{"compound": "Pd8Te", "space_group": "I4/mmm", "system": "-1% uniaxial strain along [001]", "method": "DFT-PBEsol", "density of electronic states g(E) within roughly 0.2 eV on either side of the Fermi level [states/eV per atom]": 1.022, "strain energy [meV per atom]": 0.302, "axial stress under uniaxial loading (tensile positive) [GPa]": -0.695}
{"compound": "hexagonal MnGeN2", "space_group": "P63/mmc, no. 194", "method": "PBEsol+SOC", "density of electronic states g(E) within roughly 0.2 eV on either side of the Fermi level [states/eV per atom]": 0.468, "largest on-site spin moment [Bohr magnetons]": 2.337, "largest absolute orbital contribution to an atom's magnetic moment [Bohr magnetons]": 0.014, "lab value": "MnGeN2 (Pna21): ordered moment = 3.5 μB (for Mn, 298 K)"}
{"compound": "ScZrP", "space_group": "P4/nmm", "method": "WC", "density of electronic states g(E) within roughly 0.2 eV on either side of the Fermi level [states/eV per atom]": 0.922}
{"compound": "CrB-type YSi", "space_group": "Cmcm, no. 63", "system": "-3% uniaxial deformation along [010]", "method": "DFT-PBEsol", "density of electronic states g(E) within roughly 0.2 eV on either side of the Fermi level [states/eV per atom]": 0.517, "mean magnitude of the group velocity on the Fermi surface [10⁵ m/s]": 4.419, "strain energy [meV per atom]": 13.05, "axial stress under uniaxial loading (tensile positive) [GPa]": -6.798}
{"compound": "orthorhombic MnCo2Sn3", "space_group": "Cmmm, no. 65", "system": "(100) biaxial strain, ε = -1%", "method": "DFT-PBEsol", "density of electronic states g(E) within roughly 0.2 eV on either side of the Fermi level [states/eV per atom]": 0.639, "spin polarisation of the electronic states near the Fermi level [%]": -10.50, "largest on-site spin moment [Bohr magnetons]": 2.622, "strain energy [meV per atom]": 2.518, "average of the two in-plane principal stresses (tension taken as positive) [GPa]": -2.335}
{"compound": "inverse Heusler Mn2NiGa", "space_group": "F-43m, no. 216", "method": "DFT-HSE06", "density of electronic states g(E) within roughly 0.2 eV on either side of the Fermi level [states/eV per atom]": 0.121, "spin polarisation of the electronic states near the Fermi level [%]": 93.25, "largest on-site spin moment [Bohr magnetons]": 4.285}
{"compound": "orthorhombic RhPtZnCd", "space_group": "Pmmm, no. 47", "method": "DFT-HSE06", "density of electronic states g(E) within roughly 0.2 eV on either side of the Fermi level [states/eV per atom]": 0.197, "G_VRH [GPa]": 60.47, "Hill Young's modulus EH [GPa]": 161.6, "Poisson's ratio (Voigt–Reuss–Hill average)": 0.336, "longitudinal sound speed in the polycrystalline material [km s⁻¹]": 4.361, "aggregate shear-wave velocity VS [km s⁻¹]": 2.166}
{"compound": "tetragonal Ca2MnO2Cl2", "space_group": "I4/mmm, no. 139", "method": "PBEsol+SOC", "density of electronic states g(E) within roughly 0.2 eV on either side of the Fermi level [states/eV per atom]": 0.328, "largest on-site spin moment [Bohr magnetons]": 3.771, "largest absolute orbital contribution to an atom's magnetic moment [Bohr magnetons]": 0.010}
{"compound": "tetragonal HfNi2Si2", "space_group": "I4/mmm, no. 139", "method": "DFT-HSE06", "density of electronic states g(E) within roughly 0.2 eV on either side of the Fermi level [states/eV per atom]": 0.339}
{"compound": "monoclinic GaSc2BP4", "space_group": "Pm, no. 6", "method": "DFT-r2SCAN", "density of electronic states g(E) within roughly 0.2 eV on either side of the Fermi level [states/eV per atom]": 0.173}
{"compound": "cubic YTiInGa", "space_group": "F-43m, no. 216", "method": "PBEsol+SOC", "remark": "not the ground state", "density of electronic states g(E) within roughly 0.2 eV on either side of the Fermi level [states/eV per atom]": 1.157, "largest on-site spin moment [Bohr magnetons]": 0.781, "largest absolute orbital contribution to an atom's magnetic moment [Bohr magnetons]": 0.043}
{"compound": "tetragonal MnNi2Al3", "space_group": "P4/mmm, no. 123", "method": "DFT-HSE06", "density of electronic states g(E) within roughly 0.2 eV on either side of the Fermi level [states/eV per atom]": 0.302, "spin polarisation of the electronic states near the Fermi level [%]": -10.90, "largest on-site spin moment [Bohr magnetons]": 3.796}
{"compound": "tetragonal La2ScCu", "space_group": "P4mm, no. 99", "system": "at the lattice parameters of La2ScAg", "method": "DFT (LDA)", "density of electronic states g(E) within roughly 0.2 eV on either side of the Fermi level [states/eV per atom]": 1.363, "mean magnitude of the group velocity on the Fermi surface [10⁵ m/s]": 2.695}
{"compound": "tetragonal ScZrIn", "space_group": "I4mm, no. 107", "method": "DFT-PBEsol", "density of electronic states g(E) within roughly 0.2 eV on either side of the Fermi level [states/eV per atom]": 0.693, "mean magnitude of the group velocity on the Fermi surface [10⁵ m/s]": 3.547, "G_VRH [GPa]": 41.41, "Hill Young's modulus EH [GPa]": 107.1, "C11 [GPa]": 142.9, "C12 [GPa]": 35.96}
{"compound": "trigonal W2TiSiC4", "space_group": "P3m1, no. 156", "system": "(0001) biaxial strain, ε = +2%", "method": "BEEF-vdW", "density of electronic states g(E) within roughly 0.2 eV on either side of the Fermi level [states/eV per atom]": 0.504, "strain energy [meV per atom]": 8.745, "average of the two in-plane principal stresses (tension taken as positive) [GPa]": 5.537}
{"compound": "Sc2Se", "space_group": "I4/mmm", "system": "on the lattice of Sc2Te", "method": "optB86b-vdW", "density of electronic states g(E) within roughly 0.2 eV on either side of the Fermi level [states/eV per atom]": 0.977}